rhombohedral LaAlO3 (R-3c), N_O–Si_Al complex / hybrid DFT (HSE06) / Eb for (N_O–Si_Al) (q = +4) from N_O (q = +3) + Si_Al (q = +1) (energy cost of separating the pair) 0.06 eV / Eb for (N_O–Si_Al) (q = +1) from N_O (q = 0) + Si_Al (q = +1) (energy cost of separating the pair) 0.26 eV / Eb for (N_O–Si_Al) (q = 0) from N_O (q = -1) + Si_Al (q = +1) (energy cost of separating the pair) 0.49 eV
alpha-quartz SiO2, Mg_Si–Li_i complex / DFT (r2SCAN) / Eb for (Mg_Si–Li_i) (q = 0) from Mg_Si (q = -1) + Li_i (q = +1) (energy cost of separating the pair) 1.58 eV / Eb for (Mg_Si–Li_i) (q = -1) from Mg_Si (q = -2) + Li_i (q = +1) (energy cost of separating the pair) 2.71 eV
Si, N_Si–Zn_Si complex / hybrid DFT (HSE06) / Eb for EF at the VBM (energy cost of separating the pair) 1.56 eV / Eb for EF at midgap (energy cost of separating the pair) 2.09 eV / Eb for EF at the CBM (energy cost of separating the pair) 1.36 eV / Eb for neutral defects (energy cost of separating the pair) 2.03 eV
gallium arsenide GaAs, Te_As–Zn_Ga complex / hybrid DFT (HSE06) / Eb for (Te_As–Zn_Ga) (q = 0) from Te_As (q = +1) + Zn_Ga (q = -1) (energy cost of separating the pair) 0.47 eV
diamond (C), Mg_C–Va_C complex / hybrid DFT (HSE06) (remark: Mg_C–v_C(-4) may not be converged) / Eb for EF at the CBM (energy cost of separating the pair) 6.23 eV
baddeleyite-type HfO2, Si_Hf–N_i complex / PBE0 (remark: N_i can rearrange into a lower defect) / Eb for (Si_Hf–N_i) (q = +3) from Si_Hf (q = 0) + N_i (q = +3) (energy cost of separating the pair) 2.66 eV / Eb for (Si_Hf–N_i) (q = +2) from Si_Hf (q = 0) + N_i (q = +2) (energy cost of separating the pair) 2.00 eV / Eb for (Si_Hf–N_i) (q = +1) from Si_Hf (q = 0) + N_i (q = +1) (energy cost of separating the pair) 1.65 eV / Eb for (Si_Hf–N_i) (q = -1) from Si_Hf (q = 0) + N_i (q = -1) (energy cost of separating the pair) 1.45 eV
MgO (Fm-3m), N on O's site next to a vacancy of O / hybrid DFT (HSE06) / Eb for EF at midgap (energy cost of separating the pair) 0.61 eV / Eb for EF at the CBM (energy cost of separating the pair) 0.06 eV / Eb for neutral defects (energy cost of separating the pair) 1.94 eV
4H-SiC, Al_Si–Be_Si complex / hybrid DFT (HSE06) / Eb for (Al_Si–Be_Si) (q = 0) from Al_Si (q = 0) + Be_Si (q = 0) (energy cost of separating the pair) 0.21 eV / Eb for (Al_Si–Be_Si) (q = -1) from Al_Si (q = -1) + Be_Si (q = 0) (energy cost of separating the pair) 0.12 eV / Eb for (Al_Si–Be_Si) (q = -2) from Al_Si (q = -1) + Be_Si (q = -1) (energy cost of separating the pair) -0.39 eV / Eb for (Al_Si–Be_Si) (q = -3) from Al_Si (q = -1) + Be_Si (q = -2) (energy cost of separating the pair) -0.95 eV